DFT results

Si-I, germanium–silicon defect pair (Ge_Si–Si_i), charge +1, spin 1/2, about Cs symmetry, nucleus: Si with 4 Si at 2.35 to 2.38 Å, 3.06 Å from the atom with the most spin, mean of 2 alike / HSE06 hybrid DFT (remark: this charge is never the stable one; the isotropic part lacks core polarization) / Fermi-contact hyperfine coupling a for silicon-29: -18.8 MHz / anisotropic ²⁹Si hyperfine constant b (A∥ = a + 2b): -1.64 MHz
amorphous InGaZnO4, O atom (neighbours Zn at 2.05 Å (which has 4 O), In at 2.14 Å (5 O), In at 2.17 Å (6 O), In at 2.43 Å (5 O); 2.58 Å from the defect) at an O vacancy (charge +1; the missing O was bonded to 1 In, 1 Ga and 1 Zn; nearest metals In at 1.9 Å, Zn at 2.1 Å, Ga at 2.3 Å, In at 3.0 Å and In at 3.4 Å) / LAK on r²SCAN geometries (remark: a learned potential made the glass; it may ionize in a larger cell; this form is never the stable one in HSE06) / s-projected atomic spin population (PAW sphere): 0.006 electrons / l = 1 projected spin population in the atom's PAW augmentation sphere: 0.052 electrons
Cl-substituted α-Al2O3(0001) (initially bare, 0.7 O replaced per nm², 2 Cl per replaced O), reaction O(surface) + 2 HCl(g) → 2 Cl(surface) + H2O(g), periodic surface cell, 1.37 nm² in area / r²SCAN+rVV10 (remark: not checked against measurements) / mean reaction energy between zero coverage and this coverage: -1.67 eV
the gas-phase dissociative ionization e⁻ + GeCl(NH2)2 → Ge(NH2)2 + Cl⁺ + 2 e⁻ / CCSD(T)//ωB97X-D3(BJ) (remark: not checked against measurements) / thermochemical threshold E_th(0 K): 14.86 eV
intermediate minimum along the reaction coordinate for Ga–N scission by H3PO4 in the water-solvated GaN model cluster GaCl2(H2O)-NH2, 3 further explicit waters, etchant at 1 mol/L, a path on which the metal first binds the new group; at this point: with the bond whole and a new group other than water on the metal / ωB97M-V/SMD//B3LYP-D4 / Wiberg bond index (WBI) for the Ga-N bond to the departing group: 0.52 / IAO atomic charge at the Ga centre: 1.06 e / IAO partial charge of the leaving nitrogen atom: -0.79 e
loss of one I atom from adsorbed MoI3 to the surface, forming MoI2* and I*, on Si-terminated MoSi2(112) in the tetragonal phase / harmonic transition-state theory on rev-vdW-DF2 (remark: this method missed its lab check on barriers) / 200 °C forward rate constant, log10(k/s⁻¹): 12.0 / 300 °C forward rate constant, log10(k/s⁻¹): 12.1 / 400 °C forward rate constant, log10(k/s⁻¹): 12.1 / log10 k_b (s⁻¹ per site, unit coverages) at 300 °C: 10.0
amorphous oxide with a metal composition of In:Ga:Zn = 1:1:2, metal with a share of the trapped electrons at an O vacancy holding one H (charge -1; with two electrons trapped on metals) / r2SCAN meta-GGA (remark: such values missed their lab check, which had only other elements; a learned potential made the glass; most sites may ionize in a larger cell; most sites include a lasting rearrangement of the glass; most sites are probably less stable than at charge +1) / mean magnitude of the ¹¹⁵In quadrupolar coupling constant C_Q over 14 sites where that atom is In: 284 MHz / lowest absolute value of C_Q(¹¹⁵In) across 14 sites occupied by indium: 135 MHz / ¹¹⁵In C_Q magnitude (max. of 14 In sites): 459 MHz / 1σ variation over 14 In sites in the unsigned ¹¹⁵In NMR quadrupolar coupling C_Q: 102 MHz / mean absolute ¹¹⁵In NQCC (C_Q) for the 3 sites with 3 O in the first coordination shell: 345 MHz / mean absolute ¹¹⁵In NQCC (C_Q) for the 9 sites with 4 O in the first coordination shell: 296 MHz
indium zinc oxide (amorphous, 5 In per 1 Zn), In atom (bonded to 5 O; 2.85 Å from the defect) at interstitial H (charge +1; as a hydroxyl; nearest metals In at 2.5 Å, In at 2.7 Å, In at 2.8 Å, In at 2.8 Å and In at 2.9 Å) / r2SCAN meta-GGA (remark: such values missed their lab check, which had only other elements; a learned potential made the glass) / ¹¹⁵In quadrupolar coupling constant C_Q: 256 MHz / quadrupolar asymmetry parameter η_Q: 0.56
substitutional As at a site 4.2 Å below the Ru(0001) surface / rev-vdW-DF2 (remark: this method missed its lab check on pure metals) / substitution energy of As for Ru (As referenced to gas-phase AsH3 minus 3/2 H2, Ru to solid Ru): 0.04 eV
CH2C(CH2)NH adsorbed on Ni/Si-terminated NiSi(010) (axes b < a < c) / rev-vdW-DF2 (remark: this method missed its lab check) / formation energy (gas-phase references: CH4, NH3, H2): 1.68 eV
β-Ga2O3, substitutional nitrogen impurity at the oxygen site (NO), oxygen site having 3 gallium neighbours, mean distance 1.87 Å, excess of spin-up over spin-down worth 1 μB at charge +2 and 0 μB at charge +1, charge +2 relaxed to a metastable form / HISS (remark: this method missed its lab check) / (+2/+1) thermodynamic transition level above the valence band edge: 0.54 eV / (+2/+1) thermodynamic transition level below the conduction band edge: 4.85 eV
5-layer stack of BN in Ab Ba Ac Ba Ab stacking, registry given bottom first, anions in caps / r²SCAN+rVV10 (remark: not checked against measurements) / V_2 − V_1 (mean electrostatic potential at each layer's atoms, layers numbered from the bottom): 27.0 mV / upward e⁻ transfer (layer 1 → layer 2): -0.15 ×10¹² cm⁻² / V_3 − V_2 (mean electrostatic potential at each layer's atoms, layers numbered from the bottom): 118.9 mV / upward e⁻ transfer (layer 2 → layer 3): -3.25 ×10¹² cm⁻² / V_4 − V_3 (mean electrostatic potential at each layer's atoms, layers numbered from the bottom): -118.9 mV / upward e⁻ transfer (layer 3 → layer 4): 3.25 ×10¹² cm⁻²
ZrN (space group #225), isolated 0.65 nm thick (110) slab, 4-layer slab at 300 K, current in the [1-10] direction / PBEsol on rescaled r²SCAN geometries (remark: not checked against measurements; functionals differ widely on its moments) / ballistic electrical conductance per unit transverse length: 6.36 G₀/nm / Sharvin conductance per unit area: 0.765 ×10¹⁵ S/m² / ballistic conductance per unit area normalised by its bulk value: 0.669 / conductivity normalised by its bulk value at the same constant τ: 0.410
clean, distorted cubic TaN(100) surface, C atom (bonded to 3 H and Al) of intact adsorbed AlMe3, θ = 0.65 nm⁻² / PBEsol ΔSCF on r²SCAN+rVV10 geometries (remark: its lab check passed, but had no case like this; the thin slab distorts; the surface is metastable, as it has a lower form; the slab is probably too thin, so it may be 0.4 eV off) / carbon 1s electron binding energy below the Fermi level after calibration against a single experimental peak: 284.19 eV
free pair of neutral hydrogen and antimony atoms, lowest-lying state found, measured from the free-atom dissociation limit / scalar-relativistic PBE0 (remark: not checked against measurements) / E_int at R = 1.2 Å: 1.581 eV / E_int at R = 1.3 Å: -0.317 eV / E_int at R = 1.4 Å: -1.479 eV
ferroelectric Pca2_1 Hf0.5Zr0.5O2(001) film sandwiched between Mo(110) electrodes under short-circuit conditions, 8 cation planes thick, ordered alloy, bcc Mo strained to fit the film, abrupt single-domain model, polarization counted from cubic fluorite, with La in place of all the outermost cations and 1/2 O removed for each outermost cation at its top interface, polarized away from the top interface, at the interface that the polarization points toward / r²SCAN+rVV10 (remark: not checked against measurements; the film reconstructed here) / distance along the interface normal from the film's last cations to the 1st electrode layer: 2.57 angstrom / buckling of the first electrode layer: 0.40 angstrom / Bader charge summed over the near half of the electrode, per interface area: 0.63 e/nm² / mean Bader charge on the outermost oxygen atoms of the film: -1.26 e / maximum O–cation rumpling at the film's termination (positive for O outward): 1.25 angstrom
MgO (space group #225), substitutional chromium impurity at the magnesium site (CrMg), defect charge +1, spin moment 3 μ_B, concentration 1·10²⁰ cm⁻³, neglecting scattering by free electrons and holes / PBEsol (partly with r²SCAN force constants) + T-matrix and Boltzmann transport (remark: the same calculation in r2SCAN missed its lab check on dopants that give free carriers; the defect's scattering is probably a little low; leaves out scattering by the defect's spin or reorientation) / mode-averaged phonon-defect scattering rate at 2 THz with only the interatomic force constants (IFCs) perturbed: 0.010 ns⁻¹ / mode-averaged phonon-defect scattering rate at 3 THz with only the interatomic force constants (IFCs) perturbed: 0.056 ns⁻¹ / mode-averaged phonon-defect scattering rate at 4 THz with only the interatomic force constants (IFCs) perturbed: 0.23 ns⁻¹ / mode-averaged phonon-defect scattering rate at 6 THz with only the interatomic force constants (IFCs) perturbed: 3.7 ns⁻¹ / mode-averaged phonon-defect scattering rate at 8 THz with only the interatomic force constants (IFCs) perturbed: 31 ns⁻¹ / mode-averaged phonon-defect scattering rate at 12 THz with only the interatomic force constants (IFCs) perturbed: 81 ns⁻¹
surface decomposition of CH2CHCH2* to CH2CHCH* + H* on the Si termination of NiSi2(111) / RPBE//rev-vdW-DF2 (remark: not checked against measurements) / reaction energy at infinite separation of the adsorbed species: 0.17 eV
rutile TiO2 (space group #136), substitutional copper impurity at the titanium site (CuTi), charge 0, spin 3/2, about C1 symmetry, nucleus: Ti with 6 O at 1.88 to 2.10 Å, 3.49 Å from the atom with the most spin / r²SCAN on HSE06 geometries (remark: hardly checked against measurements for such a metal; a lower, rearranged state exists; in a test radical the isotropic part was over 25% off the all-electron value) / ⁴⁷Ti Fermi contact term a_iso: -0.56 MHz / dipolar hyperfine constant T for ⁴⁷Ti (A∥ = a_iso + 2T): -0.15 MHz
wurtzite Al0.86Sc0.14N(0001) capacitor with short-circuited Mo(111) electrodes, 8-cation-layer monodomain film, minority cations ordered in zigzag chains, sharp interfaces, bcc Mo electrodes strained to the film lattice / HSE06 band edges on the r²SCAN+rVV10 line-up (remark: this method missed its lab check; the electrode is strained by up to 5.8%) / electron barrier height for polarization directed away from the interface: 2.03 eV / electron barrier height for polarization directed toward the interface: 1.79 eV / p-type Schottky barrier with polarisation pointing away from the interface: 2.79 eV / p-type Schottky barrier with polarisation pointing towards the interface: 3.04 eV
wurtzite BeO (space group #186), substitutional nitrogen impurity at the oxygen site (NO), q = -1, defect density 1×10²⁰ cm⁻³, without phonon-carrier scattering, orientational average / r²SCAN + T-matrix and Boltzmann transport (remark: this method missed its lab check on dopants that give free carriers; the defect's scattering is probably a little low; the change in the bonds probably reaches beyond the atoms calculated) / suppression of the phonon thermal conductivity at room temperature: 16 % / additional thermal resistivity at room temperature: 0.53 m K/kW
vapor-phase ligand metathesis of In(CH3)3 with SiH2I2 giving In(CH3)2I and SiH2ICH3 / transition-state theory with Eckart tunneling on ωB97M-V//ωB97X-D3(BJ) (remark: not checked against measurements) / log10(k_∞/cm³ molecule⁻¹ s⁻¹) at 100 °C: -25.6 / log10(k_∞/cm³ molecule⁻¹ s⁻¹) at 200 °C: -23.5 / log10(k_∞/cm³ molecule⁻¹ s⁻¹) at 300 °C: -22.2 / log10(k_∞/cm³ molecule⁻¹ s⁻¹) at 400 °C: -21.2
monoclinic HfO2 (space group P21/c), Be on Hf's site, in its lowest form at each charge / HSE06 hybrid DFT (remark: not checked against measurements) / lowest eigenvalue of the elastic dipole tensor in charge state -2, with the Fermi level at the VBM (positive for lattice expansion): -1.8 eV / middle principal elastic dipole moment at charge -2, Fermi level at VBM (sign convention: positive expands the crystal): 2.1 eV / maximum eigenvalue of the elastic dipole tensor P_ij for q = -2 and E_F = E_VBM (positive = expansive): 11.1 eV
clean Mo(110) surface, band of the symmetric C-H stretch of CH3 bonded to C (one mode per cell) at the reacting site after the step EtSH → SEt* + H* (EtSH dissociates at a bond to H), computational cell 1.1 nm² in area / GGA-PBEsol (remark: such values missed their lab check in r2SCAN+rVV10; the product may have lower forms) / harm. freq.: 2944 1/cm
amorphous oxide with a metal composition of In:Ga:Zn = 2:1:1, nearest metal to an H on metal at an O vacancy holding one H (charge +1) / r2SCAN meta-GGA (remark: such values missed their lab check; a learned potential made the glass) / arithmetic mean of the unsigned ⁷¹Ga quadrupole couplings C_Q (eQV_zz/h) at 7 such gallium sites: 18.3 MHz / lower end of the range of unsigned ⁷¹Ga quadrupole couplings C_Q at 7 such gallium sites: 6.0 MHz / maximum magnitude of C_Q(⁷¹Ga) over 7 such Ga sites: 26.8 MHz / 1σ spread of the ⁷¹Ga NQCC (C_Q, absolute value) across 7 Ga-occupied sites: 6.9 MHz
amorphous oxide with a metal composition of In:Ga:Zn = 2:3:1, O atom (bonded to 1 In, 2 Ga and 1 Zn; 2.68 Å from the defect) at interstitial H (charge -1; as a hydroxyl; nearest metals Zn at 2.5 Å, Ga at 2.6 Å, In at 2.8 Å, In at 2.9 Å and In at 3.0 Å) / r2SCAN meta-GGA (remark: such values missed their lab check; a learned potential made the glass; metals trap two of the electrons, and in HSE06 such forms are almost never as stable as charge +1; includes a lasting rearrangement of the glass) / ¹⁷O NMR quadrupolar coupling parameter C_Q: -2.06 MHz / quadrupolar asymmetry parameter η_Q: 0.53
Y2Si2O7 glass, reaction Si-O + H2O → Si-OH + H-O of one molecule with one Si-O bond, one site chosen for a low-lying TS, bond length 1.62 Å, attacked Si neighbors: 4 O, leaving O neighbors: 1 Si + 2 Y, angles to the bond: 94°, 126° / transition-state theory on r²SCAN+rVV10 (remark: not checked against measurements; a learned potential made the glass; other bonds change too; the search is unsure in glasses with a metal; the attacked bond doesn't fully break; no tunnelling or back reaction) / base-10 logarithm of the per-bond reaction rate in s⁻¹ under equilibrium with the gas phase (p = 1 bar, T = 400 °C): 2.2 / base-10 logarithm of the per-bond reaction rate in s⁻¹ under equilibrium with the gas phase (p = 1 bar, T = 900 °C): 3.4
gaseous GeH2Cl2, name: dichlorogermane / ωB97X-D3(BJ) / center–ligand internuclear distance R(Ge–H): 1.524 angstrom / center–ligand internuclear distance R(Ge–Cl): 2.135 angstrom / bond angle ∠(Cl–Ge–Cl): 108 degrees / angle subtended at Ge by Cl and H: 108 degrees / bond angle ∠(H–Ge–H): 116 degrees
Ti2Ni2In (space group P42/mnm), r2SCAN structure / HSE06 + Boltzmann transport with a constant mean free path (remark: the same calculation in r2SCAN missed its lab check; so anisotropic that a polycrystal's value can lie far from the mean) / ordinary R_H at 295 K (H ∥ a, low-field limit, negative if electron-like): 4.57 ×10⁻¹⁰ m³/C / initial slope dρ_H/dB of the ordinary Hall resistivity at 295 K for B ∥ c (negative if electron-like): 8.80 ×10⁻¹⁰ m³/C / direction-averaged ordinary low-field Hall coefficient R_H at 295 K (negative for electrons): 5.98 ×10⁻¹⁰ m³/C
freestanding (111)-oriented film of cubic ZrO2 (P-43m, 8 cation layers thick), uncovered surfaces, symmetry kept fixed / r²SCAN+rVV10 (remark: not checked against measurements; keeps its phase only while its symmetry is held) / average nearest-neighbour bond length in cation plane 7 starting from the higher-vacuum-level face: 2.179 angstrom / average nearest-neighbour bond length in cation plane 8 starting from the higher-vacuum-level face: 2.180 angstrom
β-Si3N4, interstitial iron (Fe_i), defect charge +1, spin moment 3 μ_B, concentration 1·10²⁰ cm⁻³, neglecting scattering by free electrons and holes / r²SCAN + T-matrix and Boltzmann transport (remark: this method missed its lab check on dopants that give free carriers; the defect's scattering is probably a little low; leaves out scattering by the defect's spin or reorientation; this method makes the pure crystal's conductivity far too high) / κ_L (⊥ c, 300 K): 98.8 W m-1 K-1 / lattice thermal conductivity along the c axis at room temperature: 236 W m-1 K-1
MoO2Br on Mo/N-terminated β-Mo2N(001) / rev-vdW-DF2 / d_min(Mo_ads-Mo_surf): 2.73 angstrom / nearest-neighbour Br_ads–Mo_surf distance: 2.70 angstrom / nearest-neighbour O_ads–Mo_surf distance: 2.00 angstrom / adsorbate Mo–Br bond length: 2.57 angstrom / maximum Mo-O bond length within the adsorbate: 1.83 angstrom